We ran MGGAC on the (010) facet of Sc2PtSn (No. 11) (t_film = 6.6 Å) and found that its DOS within ~0.2 eV of EF is 0.500 states/eV per atom.
We ran SG4 on the (100) facet of CaMgCu (No. 129) (t_film = 8.5 Å) and found that its DOS within ~0.2 eV of EF is 0.574 states/eV per atom.
When the (100) facet of Ag8Ge (No. 139) (t_film = 17.2 Å) is calculated with DFT (LDA), the DOS within ~0.2 eV of EF is 0.300 states/eV per atom.
We ran DFT-HSE06 on the (100) facet of Cu2ZnO3 (No. 59) (t_film = 5.9 Å) and found that its DOS within ~0.2 eV of EF is 0.389 states/eV per atom.
We ran DFT-r2SCAN on the (100) facet of HfTiV2O8 (No. 65) (t_film = 9.7 Å) and found that its DOS within ~0.2 eV of EF is 0.095 states/eV per atom, its spin polarisation near the Fermi level is 100 % and its maximum atom-resolved spin moment is 0.916 μ_B.
When the (11-20) facet of BaNi3 (No. 194) (t_film = 10.2 Å) is calculated with DFT-r2SCAN, the DOS within ~0.2 eV of EF is 1.159 states/eV per atom.
When the (110) facet of YCuSi3 (No. 10) (t_film = 8.4 Å) is calculated with DFT-PBEsol, the DOS within ~0.2 eV of EF is 0.230 states/eV per atom.
We ran DFT-PBEsol on the (001) facet of Ag8In (No. 139) (t_film = 8.3 Å) and found that its DOS within ~0.2 eV of EF is 0.373 states/eV per atom.
We ran optPBE-vdW on the (010) facet of V3WRu2 (No. 65) (t_film = 19.1 Å) and found that its DOS within ~0.2 eV of EF is 0.831 states/eV per atom.
We ran DFT-r2SCAN on the (110) facet of Sc5PdGa4 (No. 123) (t_film = 4.7 Å) and found that its DOS within ~0.2 eV of EF is 1.122 states/eV per atom.
When the (100) surface of InAlAsSb (Pmmn) (17.5 Å film) is calculated with HISS (remark: doubtful), the DOS within ~0.2 eV of EF is 0.296 states/eV per atom.
We ran DFT-r2SCAN on a thin (10-11)-oriented layer of Pd7Ag2 (slab thickness ca. 11 Å, Miller indices {311} referred to the underlying cubic lattice) and found that its DOS within ~0.2 eV of EF is 1.363 states/eV per atom.
We ran DFT (LDA) on TiPdAu2 (No. 59) and found that its DOS within ~0.2 eV of EF is 0.645 states/eV per atom.
We ran DFT-r2SCAN on a (110) film of IrCo2Al (about 7 Å thick) (remark: doubtful: the cell isn't fully relaxed) and found that its DOS within ~0.2 eV of EF is 0.752 states/eV per atom, its spin polarisation near the Fermi level is -51.68 % and its maximum atom-resolved spin moment is 1.874 μ_B.
When the (110) facet of SnAu (No. 221) (t_film = 12.3 Å) is calculated with DFT-r2SCAN, the DOS within ~0.2 eV of EF is 0.397 states/eV per atom.
We ran r2SCAN+D3(BJ)-ATM on the (010) facet of NbW2Mo3 (No. 65) (t_film = 4.7 Å) and found that its DOS within ~0.2 eV of EF is 1.950 states/eV per atom.
We ran DFT-r2SCAN on the (100) facet of Pd4Au2Cu5 (No. 12) (t_film = 12.8 Å) (remark: doubtful) and found that its DOS within ~0.2 eV of EF is 0.356 states/eV per atom.
We ran r2SCAN+rVV10 on V4CrMn (P4/mmm) and found that its DOS within ~0.2 eV of EF is 0.828 states/eV per atom.
We ran DFT-r2SCAN on the (010) facet of Ta5Ru6Pt (No. 71) (t_film = 10.2 Å) and found that its DOS within ~0.2 eV of EF is 0.538 states/eV per atom.
We ran DFT-r2SCAN on a thin (100)-oriented layer of Au4Cu5Zn (with a thickness of about 13 Å, orientation given in the ordered crystal's own axes) (remark: doubtful) and found that its DOS within ~0.2 eV of EF is 0.280 states/eV per atom.
When Ni3AgSn2Bi (No. 8) is calculated with HISS, the DOS within ~0.2 eV of EF is 0.327 states/eV per atom.
We ran DFT-PBEsol on the (100) surface of Ni8In (I4/mmm) (7.6 Å film) and found that its DOS within ~0.2 eV of EF is 1.724 states/eV per atom, its spin polarisation near the Fermi level is -78.71 % and its maximum atom-resolved spin moment is 0.754 μ_B.
When the (10-10) facet of AgCuNiSn (No. 166) (t_film = 5.0 Å) is calculated with DFT (LDA), the DOS within ~0.2 eV of EF is 0.656 states/eV per atom.
We ran WC on the (010) facet of WRu6Al5 (No. 65) (t_film = 6.3 Å) and found that its DOS within ~0.2 eV of EF is 0.736 states/eV per atom.